{"compound": "amorphous Al2O3 surface bearing 7.2 OH groups per nm²", "system": "reaction [C2H3O2]* + Mo(cht)(CO)3 → [C2H3O2]Mo(cht)(CO)2* + CO (Mo(cht)(CO)3 = tricarbonyl(cycloheptatriene)molybdenum) at a full inhibitor layer of acetic acid (bound by AcOH + OH* → C2H3O2* + H2O; 5.4 per nm²), less one molecule per cell,, supercell area 1.11 nm², p_gas = 10 Pa", "method": "transition-state theory on r2SCAN+rVV10", "remark": "not checked against measurements; from a constrained structure, not a true saddle; one patch of a glass that a learned potential made; the reference layer relaxed to a lower form; the slab has a lower form; with estimated vibrations", "log10 of the site-normalised net rate (s⁻¹) at 150 °C, parallel reactions not considered": -13.6, "log10 of the site-normalised net rate (s⁻¹) at 250 °C, parallel reactions not considered": -11.4, "log10 of the site-normalised net rate (s⁻¹) at 350 °C, parallel reactions not considered": -9.9}
{"compound": "bare Mo(110)", "system": "reaction GaCl3 → Ga* + Cl* + Cl* + Cl* (in which further bonds part too), 1.12 nm² cell, gas at 10 Pa", "method": "transition-state theory on rev-vdW-DF2//r2SCAN+rVV10", "remark": "this method missed its lab check on sticking probabilities; a lower, reacted state exists; an upper limit; no saddle was found; other bonds change too", "log10 of the site-normalised net rate (s⁻¹) at 150 °C, parallel reactions not considered": 4.3, "log10 of the site-normalised net rate (s⁻¹) at 250 °C, parallel reactions not considered": 4.2, "log10 of the site-normalised net rate (s⁻¹) at 350 °C, parallel reactions not considered": 4.2, "log10 of the site-normalised net rate (s⁻¹) at 450 °C, parallel reactions not considered": 4.2}